DFT results

| Crystal | Space group | Theory | Remark | Result |
|---|---|---|---|---|
| CaCdPd | Pnma, no. 62 | DFT (r2SCAN) | - | elastic constant (C44) 33.3 GPa; elastic constant (C55) 19.5 GPa; elastic constant (C66) 23.9 GPa |
| Ca6O8Pu | Fm-3m, no. 225 | DFT (r2SCAN) | - | theoretical band gap 1.1 eV |
| Ba2CaCu2O8Tl2 | I4/mmm, no. 139 | r2SCAN+U | - | states at Fermi level with spin-orbit coupling 0.07 per eV per atom |
| Au2In8Pt3 | Cmmm, no. 65 | DFT (r2SCAN) | - | states at Fermi level with spin-orbit coupling 0.33 per eV per atom |
| SmErCr2O8 | F222 | hybrid DFT (HSE06) | 4f moments left out | sizes of the largest moments within atomic spheres (Cr) 0.79 μB |
| Al4LaY5 | P4/mmm, no. 123 | DFT (r2SCAN) | - | unscreened plasma energy of free electrons 2.81 eV; least unscreened plasma energy over polarisations 2.03 eV; lowest plasmon 12.86 eV; plasmonic quality −ε1/ε2 at 633 nm 0.12; sunlight absorbed by an opaque piece 40 %; daylight through a 10 nm film 18 % |
| As2GeSc4Se | P2/m, no. 10 | DFT (r2SCAN) | - | bulk modulus 87 GPa |
| Ag2BrCl2Cs | P2_1/m, no. 11 | r2SCAN+rVV10 | - | volume 29 Å³ per atom |